Simulation summary

## LiN3Si2 [Cmc2_1]
r²SCAN results
electron band mass: 0.77 m_e

## Na2O2 [P-62m]
r²SCAN results
electron band mass: 0.74 m_e

## α-manganese monosulfide [Fm-3m]
r²SCAN+rVV10 results
electron band mass: 1.51 m_e

## Br2I2In3Tl [Pmm2]
r²SCAN+rVV10 results
electron band mass: 0.25 m_e

## As2Cd2Ra [I4/mmm]
r²SCAN+rVV10 results
electron band mass: 0.28 m_e

## WMo2Te6 [R3m]
r²SCAN results
electron band mass: 0.44 m_e

## AuCl2Cu [C2/c]
r²SCAN results
electron band mass: 0.26 m_e

## Cl10Se4Zn5Zr2 [P2]
r²SCAN results
electron band mass: 4.00 m_e

## Ga4SSe3 [R3m]
r²SCAN+rVV10 results
electron band mass: 0.19 m_e

## TlVO3 (thallium metavanadate) [R-3]
r²SCAN+rVV10 results
electron band mass: 2.05 m_e

## Si17N21 [C2/m]
r²SCAN results
electron band mass: 1.78 m_e

## AsCd [Pbca]
r²SCAN+rVV10 results
electron band mass: 0.23 m_e

## BiCsMn [P4/nmm]
r²SCAN+rVV10 results
electron band mass: 0.44 m_e

## Cu3I2LuSe2 [R3m]
r²SCAN results
electron band mass: 0.38 m_e

## BBa3O3P [P6_3/mmc]
r²SCAN results
electron band mass: 1.04 m_e

## MnTe (manganese(II) telluride) [P6_3/mmc]
r²SCAN+rVV10 results
electron band mass: 0.61 m_e

## CrRuP4 [P2/m]
r²SCAN results
electron band mass: 1.02 m_e

## half-Heusler HfIrSb [F-43m]
r²SCAN+rVV10 results
electron band mass: 0.29 m_e

## CuSScSe [C2/m]
r²SCAN results
electron band mass: 1.11 m_e

## ClLaTe [P4/nmm]
r²SCAN results
electron band mass: 0.42 m_e

## LaIn2I5 [P21/m]
r²SCAN+rVV10 results
electron band mass: 4.33 m_e

## Cd2LaO6Sb [P-1]
r²SCAN results
electron band mass: 0.31 m_e

## Ca2CdAs2 [Cmc21]
r²SCAN results
electron band mass: 0.17 m_e

## GeInS3 [R-3]
r²SCAN+rVV10 results
electron band mass: 0.22 m_e

## Br2NbS2 [C2/m]
r²SCAN results
electron band mass: 1.41 m_e

## AgHgIS [P2_12_12_1]
r²SCAN+rVV10 results
electron band mass: 0.30 m_e

## AsIn3Se3 [Cmc2_1]
r²SCAN+rVV10 results
electron band mass: 0.13 m_e

## hexagonal BiRb3
r²SCAN+rVV10 results
electron band mass: 0.11 m_e

## GeHg2Se4 [Pc]
r²SCAN+rVV10 results
electron band mass: 0.11 m_e

## SnO (stannous oxide) [Cmce]
r²SCAN+rVV10 results
electron band mass: 0.33 m_e

## Ba2O2TeZn [P4/mmm]
r²SCAN results
electron band mass: 0.26 m_e

## Ba2BiTaO6 [R-3]
r²SCAN results
electron band mass: 0.56 m_e